YVₓAl₁₋ₓO₃ (x = 0.625) (space group Pnma), statistically disordered mixed crystal by r²SCAN+U -> enthalpy of mixing 9.3 meV/atom, regular-solution coefficient of the mixing energy 0.199 eV per shared site, net spin magnetic moment per atom 0.25 μB/atom, ρ_calc 5.45 g/cm³, relative excess volume V^E/V_Vegard 0.3 %
Cu₂ZnGe₀.₇₅Sn₀.₂₅S₄ (space group I-42m), statistically disordered mixed crystal by DFT-r2SCAN -> enthalpy of mixing 2.3 meV/atom, regular-solution coefficient of the mixing energy 0.099 eV per shared site, ρ_calc 4.46 g/cm³, relative excess volume V^E/V_Vegard 0.0 %